Simulation summary

* initially bare Ge(100), with buckled dimers (p(2×2)), then modified (added HCl: 0.8 per nm²), recoil ejection of GeCl from the surface, kick along the outward normal to the group GeCl as a whole, which has 3 Ge-Ge bonds to the surface and whose Ge lies 2.04 Å below the highest atom, 1.28 nm² cell at 0 K, one trajectory after a recoil of 6.716 eV: r2SCAN molecular dynamics change in GeCl height from 0 to 16.19 fs 0.55 Å, change in GeCl height from 0 to 31.59 fs 1.02 Å, change in GeCl height from 0 to 51.39 fs 1.53 Å, change in GeCl height from 0 to 73.39 fs 2.02 Å, change in GeCl height from 0 to 99.79 fs 2.54 Å, change in GeCl height from 0 to 128.39 fs 3.01 Å